compound & case & method & remark & TS energy referenced to the separated reactants, neutral dangling bond and gas-phase HCl [eV] \\
\hline
Ga dangling-bond centre with two As and one O neighbours near the interface of Al$_{2}$O$_{3}$ and cation-terminated In$_{0.5}$Ga$_{0.5}$As(001) & 0.5 Å into the In0.5Ga0.5As from interface 1, the upper cation-terminated (001) face of In0.5Ga0.5As against Al2O3, total charge 0, reaction: among the atoms of Ga• + HCl, a step that breaks As-In, In-O, O-Al and Cl-H and forms In-O, In-Cl, Ga-H and Al-O & r²SCAN & one path at one site in one model; a more direct path may be much lower; an end point may not be fully relaxed; not checked against measurements & 0.05 \\